DFT results

Calculations on an isolated Cr⁰–Se⁰ atom pair (pair energy minus the sum of the isolated-atom energies, lowest state found) with scalar-relativistic LDA (remark: not checked against measurements) yield an interaction energy (0.25 Å apart) of 8620.7 eV, an interaction energy (0.3 Å apart) of 5621.9 eV, an interaction energy (0.35 Å apart) of 3884.9 eV, an interaction energy (0.4 Å apart) of 2649.5 eV, an interaction energy (0.45 Å apart) of 1841.8 eV and an interaction energy (0.5 Å apart) of 1320.7 eV. Calculations on the gas-phase dissociative electron attachment e⁻ + SiMe2(CF3) → SiMe(CF3)⁻ + CH3 with B2GP-PLYP-D3(BJ)//ωB97X-D3(BJ) (remark: not checked against measurements) yield a thermochemical threshold energy at 0 K of 1.36 eV. With DFT (r2SCAN), we obtain for the basal-plane full screw dislocation in hexagonal aluminium nitride (space group P63mc, #186) (Burgers vector 1/3⟨11-20⟩, line along ⟨11-20⟩, core structure: glide set, reconstructed with a double period, dipole array with cores 15 Å apart) (remark: the same calculation in HSE06 missed its lab check) a highest filled level above the bulk valence band (with a bulk gap of 4.91 eV) of 1.78 eV and a lowest empty level above the bulk valence band (with a bulk gap of 4.91 eV) of 4.29 eV. Calculations on the gas-phase dissociative electron attachment e⁻ + GaCl2(OSiMe3) → GaCl(OSiMe3) + Cl⁻ with B2GP-PLYP-D3(BJ)//ωB97X-D3(BJ) (remark: not checked against measurements) yield a thermochemical threshold energy at 0 K of 0.70 eV. Calculations on the gas-phase reaction In(iPr-amd)3 → In(iPr-amd)2 + iPr-amd (iPr-amd: N,N'-diisopropylacetamidinato) with a collision-limit estimate on ωB97M-V//PBE0-D3(BJ) (remark: not checked against measurements) yield a log10 of an upper bound on the high-pressure rate constant in s⁻¹ (200 °C) of -16.9, a log10 of an upper bound on the high-pressure rate constant in s⁻¹ (300 °C) of -10.1 and a log10 of an upper bound on the high-pressure rate constant in s⁻¹ (400 °C) of -5.3. Calculations on N on O's site in Si2N2O (space group Cmc21) (charge +1, spin 1, about Cs symmetry, nucleus: N with 3 Si at 1.69 to 1.74 Å, 2.79 Å from the atom with the most spin, mean of 2 alike) with r2SCAN on HSE06 geometries (remark: HSE06, which gave the structure, may spread the hole too far) yield a quadrupole coupling eQVzz/h of ¹⁴N of -1.53 MHz and a net spin on the atom (in its Voronoi cell) of 0.062 electrons. Calculations on perovskite SrHfO3 ((110) film at -2% biaxial strain, space group Pnma, pseudocubic axes a ≤ b) with r2SCAN+rVV10 (remark: this method missed its lab check; r2SCAN+rVV10 missed a lab check of how strain shifts anatase's soft mode) yield a soft-mode frequency along a of 181 cm-1, a soft-mode frequency along b of 181 cm-1, a soft-mode frequency along c of 146 cm-1, a soft-mode share of the ionic permittivity along a of 0.14, a soft-mode share of the ionic permittivity along b of 0.14 and a soft-mode share of the ionic permittivity along c of 0.17. With RPBE ΔSCF on r2SCAN+rVV10 geometries, we obtain for a Br atom (bonded to Al, and to 3 Cu of the surface) of intact adsorbed AlBr3 on adsorbate-free Cu (111) facet (surface coverage 1.14 nm⁻²) (remark: its lab check passed, but had no case like this) a core-level Br 3d5/2 binding energy (from the Fermi level, calibrated to one measured line) of 69.08 eV. Calculations on the C_i defect in 4H-carborundum (4H polytype, charge 0, spin 1, about Cs symmetry, nucleus: C with 1 C at 1.36 Å and 2 Si at 1.78 Å, part of the defect, 1.36 Å from the atom with the most spin) with PBEsol on HSE06 geometries yield an isotropic ¹³C hyperfine coupling a of 7.54 MHz, an axial ¹³C hyperfine coupling b (A∥ = a + 2b) of 20.3 MHz and a net spin on the atom (in its Voronoi cell) of 0.579 electrons. Calculations on the Cu_Zn-H_i associate in B4 zinc(II) oxide (charge +1, spin 1/2, about Cs symmetry, nucleus: Cu with 3 O at 1.84 to 1.90 Å and 1 H at 1.99 Å, part of the defect and with the most spin) with r2SCAN on HSE06 geometries (remark: not checked against measurements; rough, as it's sensitive to the k-mesh) yield a quadrupole coupling eQVzz/h of ⁶³Cu of 5.17 MHz. With LAK on r2SCAN geometries, we obtain for an In atom (bonded to 6 O at 2.03 to 2.49 Å) in amorphous InGaZnO_x (In/Ga/Zn molar ratio 1/3/6) (non-defective cell, melt-quench realization 4) (remark: such values missed their lab check, which had only other elements; a learned potential made the glass; the sign means little, as η is near 1) a quadrupole coupling C_Q of ¹¹⁵In of 354 MHz. With optB88-vdW//r2SCAN+rVV10, we obtain for the reaction [C2H2O2]H* + RuO4 → [C2H2O2]ORuO2(OH)* at a full inhibitor layer of acetic acid (bound by AcOH + NH2* → C2H3O2* + NH3; 4.3 per nm²) on amorphous Si3N4 with 4.3 NH2 and 4.3 NH per nm² (1.16 nm² cell) (remark: not checked against measurements; from a constrained structure, not a true saddle; its edge-sharing tetrahedra may be unusually reactive; one patch of a glass that a learned potential made; the slab has a lower form) a transition-state energy (relative to the separated reactants) of 0.32 eV and an activation barrier (from the adsorbed state) of 1.04 eV.